Calculated properties

Ta overlayer of adatoms on Al-terminated Al$_3$Ta(110), surface cell area 1.4 nm² by rev-vdW-DF2 (remark: not checked against measurements; the surface itself rearranges) → average formation energy per adsorbate at a coverage of 17.9 nm⁻², relative to bulk Ta 0.65 eV
amorphous HfO$_2$ with 6.7 OH/nm², reaction O-H* + MoO2Cl2 → O-MoO2Cl* + HCl at a full inhibitor layer of butylphosphonic acid (bound by BuPO3H2 + OH* → PC4H10O3* + H2O; 3.3 per nm²), 10 Pa gas pressure, 1.19 nm² cell by transition-state theory on HSE06-D3(BJ)//r2SCAN+rVV10 (remark: not checked against measurements; one patch of a glass that a learned potential made; with estimated vibrations) → base-10 logarithm of the unimolecular rate constant from the adsorbed state in s⁻¹ at 400 °C 6.7
the reaction RuO(dmbd)* → RuO* + dmbd* on Ru(10-15), dmbd: 2,3-dimethylbutadiene by harmonic transition-state theory on optB88-vdW//rev-vdW-DF2 (remark: the same calculation in rev-vdW-DF2 missed its lab check on barriers) → log10 k$_f$(200 °C) in s⁻¹ 10.4, log10 k$_f$(300 °C) in s⁻¹ 10.9, log10 k$_f$(400 °C) in s⁻¹ 11.2, common logarithm of the rate constant of the back reaction in s⁻¹ per site, at 300 °C and unit coverages 5.3
cubic Cu [Fm$\bar{3}$m], Rh_Cu-C_i pair, 108 atoms in the defect-free supercell by RPBE on rescaled r2SCAN geometries (remark: not checked against measurements; only an order of magnitude, with no vibrational entropy) → equilibrium log₁₀[c$_{pair}$/(c$_1$ c$_2$)] in dilute solution at 100 °C (c$_1$ and c$_2$ for unpaired atoms, all concentrations per host atom) 8.2, equilibrium log₁₀[c$_{pair}$/(c$_1$ c$_2$)] in dilute solution at 400 °C (c$_1$ and c$_2$ for unpaired atoms, all concentrations per host atom) 4.9
gas-phase dissociative ionization e⁻ + Te(iPr)2 → Te(iPr)⁺ + iPr + 2 e⁻ by ωB97M-V//ωB97X-D3(BJ) (remark: not checked against measurements) → thermodynamic threshold (T = 0 K) 10.13 eV
interstitial C atom close to the interface between SiO$_2$ and 4H-SiC(1$\bar{1}$00), 0.1 Å into the amorphous SiO2 from interface 1, bonded to 1 C + 1 O + 1 Si at charge +2, bonded to 1 C + 3 Si at charge -2, Fermi level at the VBM of 4H-SiC, against graphite by HSE06 (remark: one site in one model; not checked against measurements) → defect formation energy E$_f$ for q = +2 1.57 eV, defect formation energy E$_f$ for q = +1 2.59 eV, defect formation energy E$_f$ for q = -1 6.31 eV, defect formation energy E$_f$ for q = -2 9.74 eV
amorphous InGaZnO$_4$, Zn atom (bonded to 5 O; 2.01 Å from the defect) at an O vacancy (charge +2; the missing O was bonded to 2 In and 2 Zn; nearest metals Zn at 2.0 Å, In at 2.2 Å, In at 2.5 Å, Zn at 2.6 Å and Ga at 3.1 Å) by LAK on r2SCAN geometries (remark: such values missed their lab check; a learned potential made the glass; includes a lasting rearrangement of the glass; the sign means little, as η is near 1) → ⁶⁷Zn C_Q 21.5 MHz
a shorted capacitor of polar (Pca21) ZrO2 (001) between Ta(110) electrodes, 8 cation planes thick, bcc Ta strained to fit the film, abrupt single-domain model, polarization counted from cubic fluorite by TASK on r2SCAN+rVV10 geometries (remark: the same calculation in HSE06 missed its lab check) → Φ$_n$ (P pointing away from the interface) 1.27 eV, φ$_{Bn}$ at the interface where P points from the film into the electrode 1.54 eV, φ$_{Bp}$ at the interface where P points from the electrode into the film 3.88 eV, E$_F$ − E$_V$ at the interface that the polarisation points towards 3.61 eV
N-doped Pca2₁ ZrO$_2$ with N substituting on 3.12% of the anion sublattice and compensating O vacancies on 1.56% of O sites, Zr$_{32}$O$_{61}$N$_2$ supercell, +2% biaxial strain in the (111) film plane, monodomain, long axis in direction 1 and fluorite-referenced polarization in direction 3 by r2SCAN+rVV10 (remark: not checked against measurements) → d33,f (clamped film, out-of-plane) 0.22 pm/V
HfO$_2$ (polar orthorhombic Pca2₁) doped with Gd on 6.25% of the cation sublattice and charge-balanced by vacancies on 1.56% of O sites, (111) film, +1% biaxial strain, one Hf$_{30}$Gd$_2$O$_{63}$ SQS by r²SCAN (remark: not checked against measurements) → tr(ε^S)/3 (static, relative) 23.3, static dielectric constant perpendicular to the film plane at constant strain 22.2, average ion-clamped dielectric constant ε$_∞$ 4.65, static dielectric constant for E ∥ a (long axis), clamped cell 20.0, constant-strain static dielectric constant, b-axis component 24.8, ε$_{33}$^S (static, polar axis c) 25.0
surface reaction C$_2$H$_6$(a) → C$_2$H$_5$(a) + H(a) on the Si termination of hexagonal MoSi$_2$(10$\bar{1}$1) by rev-vdW-DF2 → carbon-hydrogen distance in the activated complex (bond being broken) 1.65 Å, magnitude of the imaginary vibrational wavenumber at the saddle point, slab kept rigid 636 cm-1, net QTAIM charge on the adsorbate in the transition state -0.46 e, zero-point vibrational energy correction to the forward reaction barrier -0.15 eV
gaseous Ni(C12H28NP2Se)2 (C12H28NP2Se has SMILES CC(C)P(N=P([Se-])(C(C)C)C(C)C)C(C)C), from the crystal with space group P21/c, 2 formula units per primitive cell by rev-vdW-DF2 → μ 0.00 D, lowest vibrational frequency in the harmonic approximation 20 cm-1, ⟨Ni–Se⟩ 2.307 Å, ⟨Ni–P⟩ 2.230 Å